DFT results

Q: What does DFT (PBEsol) give for the Ti-Mo compound TiMo₃ in Fm-3m, #225 (at p = 5 GPa)?
A: The volume is 15 Å³/atom.

Task: estimate the rev-vdW-DF2 result for Ge2TeSe6 in C2/m.
Answer: volume 24 Å³/atom

Task: estimate the GFN1-xTB (tight binding) result for AlB₅N₄P₂ in P-6m2, #187.
Answer: volume 12 Å³/atom

Q: What does HSE06 hybrid DFT give for YNbSe4 in I41/a (at 4 GPa)?
A: The volume is 25 Å³/atom.